Rh$_{2}$ScSi$_{2}$ [No. 139], on the lattice of ScCu2Si2 by r²SCAN => mean distance to the nearest neighbour 2.447 Å, mean distance from the Rh site to its 4 nearest neighbours 2.326 Å